DFT results

Q: What does r²SCAN give for Sn at the Rh(111)/β-Si$_{3}$N$_{4}$(0001) coincidence interface (one solute atom per 1.56 nm², with Si$_{3}$N$_{4}$ strained 2% and 2% to fit a 25:3 surface-cell match at 30° rotation) (remark: this method missed its lab check; an idealized interface, with no sites tried inside the Si3N4; the host has moments that may be an artifact; the fracture surfaces are metastable)?
A: The Rice-Wang strengthening energy per solute atom (positive = strengthening, negative = embrittling), solute remaining on the Rh surface is -0.87 eV and the Δ(2γ_int), solute on the Rh fracture surface is -0.09 J m⁻².